First-principles data

With DFT-PBEsol, we obtain for a 2D slab of ScSbSe2S (remark: doubtful) an EA of 3.78 eV.
With PBE+D3(BJ), we obtain for the tetragonal GeO2(100) surface (9.0 Å slab) an EA of 6.35 eV.
With DFT-r2SCAN, we obtain for a (100)-oriented slab of GaAl2As3 (approx. thickness: 8 Å, orientation: {110} (parent cubic basis), substitution: P for outermost As) an EA of 4.15 eV.
With DFT-PBEsol, we obtain for the ordered In0.5Al0.5N(100) surface (Pmn21, no. 31) (8.2 Å slab) an EA of 4.30 eV.
With DFT-PBE, we obtain for the Cs2SnI6(111) surface (Fm-3m, no. 225) (20.9 Å slab) an EA of 5.29 eV.
Calculations on the (11-20) surface of Cd2ZnS2Se (P3m1) (6.2 Å film) with DFT (LDA) yield an EA of 4.31 eV.
Calculations on a sheet of BiSbSe2Te (R3m) (1 layer) with PBE+D3(BJ) (remark: doubtful) yield an EA of 4.23 eV.
Calculations on a 2D slab of GeBi2Te4 (R3m, no. 160) (1 layer thick) with vdW-DF-C09 (remark: doubtful) yield an EA of 4.26 eV.
With rev-vdW-DF2, we obtain for a 2D slab of TlF-I (N = 4 layers) an EA of 2.81 eV.
Calculations on a 2D slab of SbBr3 (R-3, no. 148) (N = 3 layers) with r2SCAN+D3(BJ) yield an EA of 3.91 eV.
Calculations on a 2D slab of ordered W0.5Mo0.5S1.5Se0.5 (Pm, no. 6) (N = 2 layers) with r2SCAN+rVV10 (remark: doubtful) yield an EA of 4.44 eV.
With DFT-PBE, we obtain for the ordered Sn0.5Ge0.5O2(010) surface (P21/c, no. 14) (9.4 Å slab) an EA of 6.48 eV.